At the a mean-field microkinetic model on rev-vdW-DF2 (worse than guessing on published processes) level, thermal ALD of Ir on Ir(111) from IrH(PF3)4, then O2, then H2 (doses: 10 Pa for 2 s then 100 Pa for 10 s then 100 Pa for 10 s, with 5 s purges) (remark: this model missed its lab check; no growth of Ir; that may be false, as this functional puts deposition too far uphill) shows a net Ir gain per ALD cycle at a substrate temperature of 300 °C of -0.0053 atoms/nm².

According to a mean-field microkinetic model on r2SCAN+rVV10//rev-vdW-DF2 (worse than guessing on published processes), thermal atomic layer deposition of IrSi on the silicon-terminated IrSi(011) surface (lattice parameters b < a < c) from IrCl(CO)3 followed by SiH4 and then H2 (doses: 10 Pa for 2 s then 100 Pa for 10 s then 100 Pa for 10 s, with 5 s purges) (remark: this model missed its lab check; growth from the precursor alone may be false; the model has no sink for the precursor's carbon, so any that stays limits growth; some by-products' volatility is assumed; self-limited growth, off the film's composition, with solid SiO2 favoured) has a net Ir gain per ALD cycle at a substrate temperature of 300 °C of 3.9 atoms/nm² and a net Si gain per ALD cycle at a substrate temperature of 300 °C of 6.5 atoms/nm².